Relaxed structures from a DFT study of Cr on Si's site at the Si core of the Frank partial of vacancy type in SiC (P63mc)

They can include metastable forms and reference structures, such as a clean host or a free molecule. Learned potentials proposed many of the starting structures, and made any amorphous part.

The defect in the perfect supercell (C384CrSi383, charge -1, net moment 3 μB), relaxed in r2SCAN:
768
Lattice="15.992 -20.1532 0 15.992 20.1532 0 0 0 12.3107" pbc="T T T"
Si 15.997 -20.136 0.009
Si 17.767 -17.629 0.002
C 17.769 -15.731 -0.001
Si 15.991 -15.113 -0.001
C 10.661 -13.227 0
C 15.992 -13.223 0
C 21.324 -13.224 -0.001
Si 14.215 -12.595 0
Si 19.546 -12.595 0
C 8.885 -10.702 0
C 14.215 -10.699 0
C 19.546 -10.699 0
Si 10.661 -10.077 0
Si 15.992 -10.077 0
Si 21.323 -10.077 0
C 10.662 -8.189 0
C 15.992 -8.188 0
C 21.323 -8.188 0
Si 7.107 -7.559 0
Si 12.438 -7.558 0
Si 17.769 -7.558 0
Si 23.101 -7.558 0
C 7.111 -5.666 -0.001
C 12.439 -5.663 0
C 17.769 -5.663 0
C 23.099 -5.663 0
Si 5.329 -5.043 0.004
Si 10.661 -5.04 0
Si 15.992 -5.039 0
Si 21.324 -5.04 0
Si 26.657 -5.039 0
C 10.663 -3.151 0
C 15.992 -3.151 0
C 21.322 -3.151 0
C 26.652 -3.151 0
Si 3.559 -2.524 0.008
Si 8.884 -2.521 0
Si 14.215 -2.52 0
Si 19.546 -2.52 0
Si 24.878 -2.521 0
C 3.554 -0.622 0.002
C 8.885 -0.626 0
C 14.216 -0.626 0
C 19.546 -0.626 0
C 24.876 -0.625 0
Si 5.326 -0.003 0.001
Si 10.66 -0.003 0
Si 15.992 -0.002 0
Si 21.324 -0.002 0
Si 26.657 -0.003 0
C 5.333 1.89 0
C 10.662 1.886 0
C 15.992 1.886 0
C 21.323 1.886 0
C 26.653 1.888 0
Si 7.107 2.518 0
Si 12.438 2.517 0
Si 17.769 2.517 0
Si 23.101 2.517 0
Si 28.433 2.519 0
C 7.109 4.414 0
C 12.438 4.411 0
C 17.769 4.411 0
C 23.1 4.412 0
C 28.43 4.416 -0.001
Si 5.332 5.04 0
Si 10.661 5.036 0
Si 15.992 5.035 0
Si 21.323 5.036 0
Si 26.655 5.037 0
C 10.661 6.924 0
C 15.992 6.922 0
C 21.323 6.923 0
Si 8.885 7.556 0
Si 14.215 7.555 0
Si 19.546 7.555 0
Si 24.877 7.556 0
C 14.215 9.447 0
C 19.547 9.447 0
C 8.884 9.451 0
Si 10.662 10.075 0
Si 15.993 10.074 0
Si 21.323 10.073 -0.001
C 10.661 11.962 0
C 15.992 11.957 -0.001
Si 12.441 12.595 0
Si 17.77 12.595 0
C 12.438 14.488 0
Si 15.994 15.117 0.003
Si 15.106 -17.629 1.539
C 15.103 -15.731 1.539
Si 13.327 -15.114 1.539
Si 18.659 -15.114 1.539
C 13.326 -13.224 1.539
C 18.658 -13.223 1.539
Si 11.55 -12.596 1.539
Si 16.881 -12.595 1.539
C 11.549 -10.7 1.539
C 16.881 -10.699 1.539
C 22.212 -10.7 1.539
Si 7.995 -10.079 1.539
Si 13.326 -10.077 1.539
Si 18.658 -10.077 1.539
C 7.997 -8.191 1.539
C 13.327 -8.188 1.539
C 18.658 -8.188 1.539
C 23.988 -8.189 1.539
Si 9.772 -7.558 1.539
Si 15.103 -7.558 1.539
Si 20.435 -7.558 1.539
Si 25.767 -7.558 1.539
C 9.775 -5.664 1.539
C 15.104 -5.663 1.539
C 20.434 -5.663 1.539
C 25.765 -5.664 1.539
Si 7.995 -5.041 1.539
Si 13.327 -5.04 1.539
Si 18.658 -5.04 1.539
Si 23.99 -5.04 1.539
C 2.756 -3.199 1.539
C 8 -3.152 1.539
C 13.328 -3.151 1.539
C 18.657 -3.151 1.539
C 23.987 -3.151 1.539
C 29.318 -3.15 1.539
Si 6.219 -2.522 1.539
Si 11.55 -2.521 1.539
Si 16.881 -2.52 1.539
Si 22.212 -2.52 1.539
Si 27.547 -2.521 1.539
C 6.22 -0.625 1.539
C 11.55 -0.626 1.539
C 16.881 -0.626 1.539
C 22.211 -0.626 1.539
C 27.542 -0.624 1.539
C 0.886 -0.483 1.538
Si 2.654 0.015 1.539
Si 7.993 -0.003 1.539
Si 13.326 -0.002 1.539
Si 18.658 -0.002 1.539
Si 23.99 -0.002 1.539
Si 29.326 -0.003 1.539
C 2.68 1.912 1.539
C 7.997 1.887 1.539
C 13.327 1.886 1.539
C 18.658 1.886 1.539
C 23.988 1.887 1.539
C 29.319 1.891 1.539
Si 4.445 2.528 1.539
Si 9.772 2.517 1.539
Si 15.103 2.517 1.539
Si 20.435 2.517 1.539
Si 25.767 2.517 1.539
C 4.448 4.423 1.539
C 9.773 4.412 1.539
C 15.104 4.411 1.539
C 20.434 4.411 1.539
C 25.765 4.413 1.539
Si 7.996 5.037 1.539
Si 13.326 5.035 1.539
Si 18.658 5.035 1.539
Si 23.989 5.036 1.539
C 7.996 6.926 1.539
C 13.326 6.923 1.539
C 18.658 6.922 1.539
C 23.988 6.924 1.539
Si 6.219 7.558 1.539
Si 11.55 7.555 1.539
Si 16.881 7.555 1.539
Si 22.211 7.555 1.539
C 11.549 9.449 1.539
C 16.881 9.446 1.539
C 22.212 9.448 1.539
Si 7.997 10.076 1.539
Si 13.327 10.074 1.539
Si 18.657 10.074 1.539
C 13.326 11.958 1.539
C 18.659 11.957 1.539
Si 15.104 12.595 1.539
Si 20.439 12.589 1.539
C 15.101 14.48 1.539
C 20.445 14.467 1.539
Si 13.334 15.115 1.539
Si 18.656 15.116 1.539
Cr 16.883 17.647 1.539
Si 15.997 -20.136 3.068
C 15.984 -18.24 3.091
Si 17.767 -17.63 3.076
C 17.769 -15.732 3.078
Si 15.991 -15.113 3.079
C 10.661 -13.227 3.078
C 15.992 -13.223 3.078
C 21.324 -13.224 3.079
Si 14.215 -12.595 3.078
Si 19.546 -12.595 3.078
C 8.885 -10.702 3.078
C 14.215 -10.699 3.078
C 19.546 -10.699 3.078
Si 10.661 -10.077 3.078
Si 15.992 -10.077 3.078
Si 21.323 -10.077 3.078
C 10.662 -8.189 3.078
C 15.992 -8.188 3.078
C 21.323 -8.188 3.078
Si 7.107 -7.559 3.078
Si 12.438 -7.558 3.078
Si 17.769 -7.558 3.078
Si 23.101 -7.558 3.078
C 7.111 -5.666 3.079
C 12.439 -5.663 3.078
C 17.769 -5.663 3.078
C 23.099 -5.663 3.078
Si 5.329 -5.043 3.074
Si 10.661 -5.04 3.078
Si 15.992 -5.039 3.078
Si 21.324 -5.04 3.078
Si 26.657 -5.039 3.078
C 5.346 -3.153 3.084
C 10.663 -3.151 3.078
C 15.992 -3.151 3.078
C 21.322 -3.151 3.078
C 26.652 -3.151 3.078
Si 3.56 -2.524 3.071
Si 8.884 -2.521 3.078
Si 14.215 -2.52 3.078
Si 19.546 -2.52 3.078
Si 24.878 -2.521 3.078
C 3.554 -0.623 3.076
C 8.885 -0.626 3.078
C 14.216 -0.626 3.078
C 19.546 -0.626 3.078
C 24.876 -0.625 3.078
C 30.208 -0.621 3.079
Si 5.326 -0.003 3.077
Si 10.66 -0.003 3.078
Si 15.992 -0.002 3.078
Si 21.324 -0.002 3.078
Si 26.657 -0.003 3.077
C 5.333 1.89 3.078
C 10.662 1.886 3.078
C 15.992 1.886 3.078
C 21.323 1.886 3.078
C 26.653 1.888 3.078
Si 7.107 2.518 3.078
Si 12.438 2.517 3.078
Si 17.769 2.517 3.078
Si 23.101 2.517 3.078
Si 28.433 2.519 3.078
C 7.109 4.414 3.078
C 12.438 4.411 3.078
C 17.769 4.411 3.078
C 23.1 4.412 3.078
C 28.43 4.416 3.078
Si 5.332 5.04 3.078
Si 10.661 5.036 3.078
Si 15.992 5.035 3.078
Si 21.323 5.036 3.078
Si 26.654 5.037 3.078
C 10.661 6.924 3.078
C 15.992 6.922 3.078
C 21.323 6.923 3.078
Si 8.885 7.556 3.078
Si 14.215 7.555 3.078
Si 19.546 7.555 3.078
Si 24.877 7.556 3.078
C 14.215 9.447 3.078
C 19.547 9.447 3.078
C 8.884 9.451 3.078
Si 10.662 10.075 3.078
Si 15.993 10.074 3.078
Si 21.323 10.073 3.079
C 10.661 11.962 3.078
C 15.992 11.957 3.079
C 21.325 11.956 3.08
Si 12.441 12.595 3.078
Si 17.77 12.595 3.078
C 12.438 14.488 3.078
C 17.771 14.479 3.08
Si 15.994 15.116 3.076
Si 14.22 17.631 3.086
C 15.949 16.957 3.152
Si 15.102 -17.624 4.62
C 15.1 -15.729 4.621
Si 13.326 -15.113 4.618
Si 18.657 -15.114 4.616
C 13.325 -13.223 4.617
C 18.658 -13.224 4.617
Si 11.549 -12.595 4.617
Si 16.881 -12.594 4.617
C 11.549 -10.7 4.617
C 16.881 -10.699 4.617
C 22.212 -10.7 4.617
Si 7.996 -10.078 4.617
Si 13.326 -10.077 4.617
Si 18.658 -10.077 4.617
C 7.997 -8.191 4.617
C 13.327 -8.188 4.617
C 18.658 -8.188 4.617
C 23.988 -8.189 4.617
Si 9.772 -7.558 4.617
Si 15.104 -7.557 4.617
Si 20.435 -7.558 4.617
Si 25.766 -7.558 4.617
C 9.775 -5.664 4.617
C 15.104 -5.663 4.617
C 20.434 -5.663 4.616
C 25.764 -5.664 4.616
Si 7.996 -5.04 4.617
Si 13.327 -5.04 4.617
Si 18.658 -5.039 4.617
Si 23.99 -5.04 4.616
C 8.002 -3.151 4.619
C 13.328 -3.151 4.617
C 18.657 -3.151 4.616
C 23.987 -3.151 4.616
C 29.306 -3.153 4.624
C 2.666 -3.15 4.617
Si 6.223 -2.521 4.618
Si 11.55 -2.521 4.617
Si 16.881 -2.52 4.616
Si 22.212 -2.52 4.616
Si 27.54 -2.521 4.619
C 0.887 -0.621 4.615
C 6.221 -0.625 4.617
C 11.55 -0.626 4.617
C 16.881 -0.626 4.617
C 22.211 -0.626 4.617
C 27.54 -0.625 4.617
Si 2.662 -0.004 4.612
Si 7.994 -0.003 4.617
Si 13.326 -0.002 4.617
Si 18.658 -0.002 4.617
Si 23.989 -0.002 4.616
Si 29.322 -0.002 4.614
C 2.665 1.891 4.616
C 7.997 1.887 4.617
C 13.327 1.886 4.617
C 18.658 1.886 4.617
C 23.988 1.887 4.617
C 29.317 1.891 4.619
Si 4.44 2.518 4.615
Si 9.772 2.517 4.617
Si 15.103 2.517 4.617
Si 20.435 2.517 4.617
Si 25.767 2.517 4.616
C 4.443 4.416 4.616
C 9.773 4.412 4.617
C 15.104 4.411 4.617
C 20.434 4.411 4.617
C 25.765 4.413 4.617
Si 7.996 5.036 4.617
Si 13.327 5.035 4.617
Si 18.658 5.035 4.617
Si 23.989 5.036 4.617
C 7.996 6.926 4.617
C 13.326 6.923 4.617
C 18.658 6.922 4.617
C 23.988 6.924 4.617
Si 6.22 7.558 4.617
Si 11.55 7.555 4.617
Si 16.881 7.555 4.617
Si 22.212 7.555 4.617
C 11.549 9.448 4.617
C 16.881 9.447 4.617
C 22.212 9.448 4.618
Si 7.997 10.075 4.617
Si 13.326 10.072 4.616
Si 18.658 10.074 4.617
C 13.324 11.956 4.617
C 18.658 11.958 4.618
Si 15.102 12.589 4.62
Si 20.433 12.595 4.616
C 15.099 14.468 4.623
C 20.435 14.488 4.616
Si 13.332 15.111 4.617
Si 18.653 15.115 4.612
Si 16.871 17.63 4.616
C 15.99 -18.262 6.156
Si 17.768 -17.635 6.154
C 17.768 -15.737 6.155
Si 15.991 -15.113 6.157
C 10.661 -13.227 6.155
C 15.993 -13.223 6.156
C 21.323 -13.226 6.156
Si 14.215 -12.595 6.155
Si 19.546 -12.595 6.156
C 8.885 -10.702 6.156
C 14.215 -10.699 6.155
C 19.546 -10.7 6.156
Si 10.661 -10.077 6.156
Si 15.992 -10.076 6.155
Si 21.323 -10.077 6.156
C 10.662 -8.189 6.156
C 15.992 -8.188 6.155
C 21.323 -8.188 6.155
Si 7.106 -7.558 6.155
Si 12.438 -7.558 6.155
Si 17.769 -7.557 6.155
Si 23.1 -7.558 6.155
C 7.108 -5.664 6.156
C 12.439 -5.663 6.156
C 17.769 -5.663 6.155
C 23.099 -5.664 6.155
Si 5.328 -5.039 6.154
Si 10.661 -5.04 6.156
Si 15.992 -5.039 6.155
Si 21.323 -5.04 6.155
Si 26.654 -5.04 6.156
C 5.333 -3.151 6.156
C 10.664 -3.151 6.156
C 15.993 -3.151 6.155
C 21.322 -3.151 6.155
C 26.647 -3.152 6.157
Si 3.551 -2.521 6.153
Si 8.886 -2.521 6.156
Si 14.216 -2.52 6.155
Si 19.546 -2.52 6.155
Si 24.875 -2.521 6.156
C 3.554 -0.624 6.155
C 8.886 -0.625 6.156
C 14.216 -0.626 6.155
C 19.546 -0.626 6.155
C 24.875 -0.625 6.156
C 30.206 -0.625 6.155
Si 0.002 -0.002 6.152
Si 5.328 -0.003 6.155
Si 10.661 -0.002 6.156
Si 15.992 -0.002 6.155
Si 21.323 -0.002 6.155
Si 26.655 -0.003 6.155
C 5.331 1.888 6.155
C 10.662 1.886 6.156
C 15.992 1.886 6.155
C 21.323 1.886 6.155
C 26.652 1.888 6.156
Si 7.106 2.517 6.155
Si 12.438 2.517 6.155
Si 17.769 2.517 6.155
Si 23.1 2.517 6.155
Si 28.431 2.518 6.155
C 7.108 4.413 6.155
C 12.438 4.411 6.155
C 17.769 4.411 6.155
C 23.099 4.412 6.155
C 28.429 4.415 6.156
Si 5.33 5.037 6.155
Si 10.661 5.036 6.156
Si 15.992 5.035 6.155
Si 21.323 5.036 6.155
Si 26.654 5.037 6.156
C 10.661 6.924 6.156
C 15.992 6.922 6.155
C 21.323 6.923 6.156
Si 8.885 7.556 6.156
Si 14.215 7.555 6.155
Si 19.546 7.555 6.156
Si 24.877 7.556 6.155
C 14.215 9.447 6.155
C 19.547 9.448 6.156
C 8.884 9.451 6.156
Si 10.662 10.075 6.155
Si 15.994 10.072 6.156
Si 21.322 10.075 6.155
C 10.661 11.962 6.156
C 15.993 11.956 6.157
C 21.323 11.962 6.156
Si 12.439 12.594 6.155
Si 17.769 12.595 6.155
C 12.435 14.487 6.156
C 17.769 14.488 6.155
Si 15.989 15.111 6.152
C 15.991 17 6.165
Si 14.215 17.631 6.155
Si 15.104 -17.634 7.694
C 15.103 -15.736 7.694
Si 13.327 -15.116 7.694
Si 18.656 -15.116 7.694
C 13.327 -13.225 7.694
C 18.658 -13.225 7.694
Si 11.55 -12.596 7.694
Si 16.881 -12.594 7.694
C 11.55 -10.701 7.694
C 16.881 -10.698 7.694
C 22.211 -10.701 7.694
Si 7.996 -10.078 7.694
Si 13.327 -10.077 7.694
Si 18.658 -10.077 7.694
C 7.997 -8.19 7.694
C 13.327 -8.188 7.694
C 18.658 -8.188 7.694
C 23.988 -8.19 7.694
Si 9.772 -7.558 7.694
Si 15.104 -7.557 7.694
Si 20.435 -7.558 7.694
Si 25.766 -7.559 7.694
C 9.774 -5.663 7.694
C 15.104 -5.663 7.694
C 20.434 -5.663 7.694
C 25.763 -5.665 7.694
Si 7.995 -5.04 7.694
Si 13.327 -5.04 7.694
Si 18.658 -5.039 7.694
Si 23.988 -5.04 7.694
C 2.666 -3.15 7.694
C 7.998 -3.151 7.694
C 13.329 -3.151 7.694
C 18.657 -3.151 7.694
C 23.984 -3.151 7.694
C 29.315 -3.153 7.694
Si 6.217 -2.521 7.694
Si 11.551 -2.52 7.694
Si 16.881 -2.52 7.694
Si 22.21 -2.52 7.694
Si 27.542 -2.522 7.694
C 0.888 -0.624 7.694
C 6.22 -0.625 7.694
C 11.551 -0.626 7.694
C 16.881 -0.626 7.694
C 22.21 -0.626 7.694
C 27.541 -0.625 7.694
Si 2.664 -0.003 7.694
Si 7.994 -0.003 7.694
Si 13.327 -0.002 7.694
Si 18.658 -0.002 7.694
Si 23.988 -0.002 7.694
Si 29.321 -0.003 7.694
C 2.665 1.889 7.694
C 7.996 1.887 7.694
C 13.327 1.886 7.694
C 18.657 1.886 7.694
C 23.987 1.887 7.694
C 29.318 1.889 7.694
Si 4.44 2.517 7.694
Si 9.772 2.517 7.694
Si 15.104 2.517 7.694
Si 20.435 2.517 7.694
Si 25.765 2.518 7.694
C 4.442 4.414 7.694
C 9.773 4.412 7.694
C 15.104 4.411 7.694
C 20.434 4.411 7.694
C 25.764 4.413 7.694
Si 7.995 5.036 7.694
Si 13.327 5.035 7.694
Si 18.658 5.035 7.694
Si 23.988 5.036 7.694
C 7.996 6.925 7.694
C 13.327 6.923 7.694
C 18.658 6.922 7.694
C 23.988 6.925 7.694
Si 6.219 7.557 7.694
Si 11.55 7.555 7.694
Si 16.881 7.554 7.694
Si 22.211 7.556 7.694
C 11.55 9.449 7.694
C 16.882 9.445 7.694
C 22.212 9.45 7.694
Si 7.996 10.075 7.694
Si 13.328 10.074 7.694
Si 18.658 10.075 7.694
C 13.326 11.96 7.694
C 18.658 11.961 7.694
Si 15.105 12.593 7.694
Si 20.433 12.596 7.694
C 15.103 14.485 7.694
C 20.434 14.489 7.694
Si 13.327 15.112 7.694
Si 18.654 15.114 7.694
Si 16.878 17.631 7.694
C 15.99 -18.262 9.232
Si 17.768 -17.635 9.234
C 17.768 -15.737 9.233
Si 15.991 -15.112 9.232
C 10.661 -13.227 9.233
C 15.993 -13.222 9.232
C 21.323 -13.226 9.233
Si 14.215 -12.595 9.233
Si 19.546 -12.595 9.233
C 8.885 -10.702 9.233
C 14.215 -10.699 9.233
C 19.546 -10.7 9.233
Si 10.661 -10.077 9.233
Si 15.992 -10.076 9.233
Si 21.323 -10.077 9.233
C 10.662 -8.189 9.233
C 15.992 -8.188 9.233
C 21.323 -8.188 9.233
Si 7.106 -7.558 9.233
Si 12.438 -7.558 9.233
Si 17.769 -7.557 9.233
Si 23.1 -7.558 9.233
C 7.108 -5.664 9.233
C 12.439 -5.663 9.233
C 17.769 -5.663 9.233
C 23.099 -5.664 9.233
Si 5.328 -5.039 9.235
Si 10.661 -5.04 9.233
Si 15.992 -5.039 9.233
Si 21.323 -5.04 9.233
Si 26.654 -5.04 9.233
C 5.332 -3.151 9.233
C 10.664 -3.151 9.232
C 15.993 -3.151 9.233
C 21.322 -3.151 9.233
C 26.647 -3.152 9.231
Si 3.551 -2.521 9.236
Si 8.886 -2.521 9.232
Si 14.216 -2.52 9.233
Si 19.546 -2.52 9.233
Si 24.875 -2.521 9.232
C 3.554 -0.624 9.234
C 8.886 -0.625 9.233
C 14.216 -0.626 9.233
C 19.546 -0.626 9.233
C 24.875 -0.625 9.233
C 30.206 -0.625 9.233
Si 0.002 -0.002 9.236
Si 5.328 -0.003 9.234
Si 10.661 -0.002 9.233
Si 15.992 -0.002 9.233
Si 21.323 -0.002 9.233
Si 26.655 -0.003 9.233
C 5.331 1.888 9.233
C 10.662 1.886 9.233
C 15.992 1.886 9.233
C 21.323 1.886 9.233
C 26.652 1.888 9.232
Si 7.106 2.517 9.233
Si 12.438 2.517 9.233
Si 17.769 2.517 9.233
Si 23.1 2.517 9.233
Si 28.43 2.518 9.233
C 7.108 4.413 9.233
C 12.438 4.411 9.233
C 17.769 4.411 9.233
C 23.099 4.412 9.233
C 28.429 4.415 9.232
Si 5.33 5.037 9.233
Si 10.661 5.036 9.233
Si 15.992 5.035 9.233
Si 21.323 5.036 9.233
Si 26.654 5.037 9.233
C 10.661 6.924 9.233
C 15.992 6.922 9.233
C 21.323 6.923 9.233
Si 8.885 7.556 9.233
Si 14.215 7.555 9.233
Si 19.546 7.555 9.233
Si 24.877 7.556 9.233
C 14.215 9.447 9.233
C 19.547 9.448 9.233
C 8.884 9.451 9.233
Si 10.662 10.075 9.233
Si 15.993 10.072 9.232
Si 21.322 10.075 9.233
C 10.661 11.962 9.233
C 15.993 11.956 9.231
C 21.323 11.962 9.233
Si 12.439 12.594 9.233
Si 17.769 12.595 9.234
C 12.435 14.487 9.232
C 17.769 14.488 9.234
Si 15.989 15.111 9.237
C 15.991 17 9.223
Si 14.215 17.631 9.234
Si 15.102 -17.624 10.768
C 15.1 -15.728 10.767
Si 13.326 -15.113 10.771
Si 18.657 -15.114 10.772
C 13.325 -13.223 10.772
C 18.658 -13.224 10.771
Si 11.549 -12.595 10.772
Si 16.881 -12.594 10.772
C 11.549 -10.7 10.772
C 16.881 -10.699 10.772
C 22.212 -10.7 10.771
Si 7.996 -10.078 10.772
Si 13.326 -10.077 10.772
Si 18.658 -10.077 10.772
C 7.997 -8.191 10.771
C 13.327 -8.188 10.772
C 18.658 -8.188 10.772
C 23.988 -8.189 10.772
Si 9.772 -7.558 10.772
Si 15.104 -7.557 10.772
Si 20.435 -7.558 10.772
Si 25.766 -7.558 10.772
C 9.775 -5.664 10.771
C 15.104 -5.663 10.772
C 20.434 -5.663 10.772
C 25.764 -5.664 10.772
Si 7.996 -5.04 10.772
Si 13.327 -5.04 10.772
Si 18.658 -5.039 10.772
Si 23.99 -5.04 10.772
C 8.002 -3.151 10.769
C 13.328 -3.151 10.772
C 18.657 -3.151 10.772
C 23.987 -3.151 10.772
C 29.305 -3.153 10.765
C 2.666 -3.15 10.772
Si 6.222 -2.521 10.771
Si 11.55 -2.521 10.772
Si 16.881 -2.52 10.772
Si 22.212 -2.52 10.772
Si 27.54 -2.521 10.769
C 0.887 -0.621 10.773
C 6.221 -0.625 10.772
C 11.55 -0.626 10.772
C 16.881 -0.626 10.772
C 22.211 -0.626 10.772
C 27.54 -0.625 10.771
Si 2.662 -0.004 10.777
Si 7.994 -0.003 10.772
Si 13.326 -0.002 10.772
Si 18.658 -0.002 10.772
Si 23.989 -0.002 10.772
Si 29.322 -0.002 10.774
C 2.665 1.891 10.772
C 7.997 1.887 10.771
C 13.327 1.886 10.772
C 18.658 1.886 10.772
C 23.988 1.887 10.772
C 29.317 1.891 10.77
Si 4.44 2.518 10.773
Si 9.772 2.517 10.772
Si 15.103 2.517 10.772
Si 20.435 2.517 10.772
Si 25.767 2.517 10.772
C 4.443 4.416 10.772
C 9.773 4.412 10.772
C 15.104 4.411 10.772
C 20.434 4.411 10.772
C 25.765 4.413 10.772
Si 7.996 5.036 10.772
Si 13.327 5.035 10.772
Si 18.658 5.035 10.772
Si 23.989 5.036 10.772
C 7.996 6.926 10.772
C 13.326 6.923 10.772
C 18.658 6.922 10.772
C 23.988 6.924 10.772
Si 6.22 7.558 10.771
Si 11.55 7.555 10.772
Si 16.881 7.555 10.772
Si 22.212 7.555 10.771
C 11.549 9.448 10.772
C 16.881 9.447 10.772
C 22.212 9.448 10.771
Si 7.997 10.075 10.772
Si 13.326 10.073 10.772
Si 18.658 10.074 10.772
C 13.324 11.956 10.772
C 18.658 11.958 10.771
Si 15.102 12.589 10.769
Si 20.433 12.595 10.773
C 15.099 14.469 10.766
C 20.435 14.488 10.772
Si 13.332 15.111 10.771
Si 18.654 15.115 10.777
Si 16.871 17.631 10.773
C 15.949 16.958 12.237
C 15.984 -18.239 12.297
C 5.346 -3.153 12.304
C 30.207 -0.621 12.309
C 21.325 11.956 12.308
C 17.771 14.48 12.309
Si 14.22 17.631 12.303
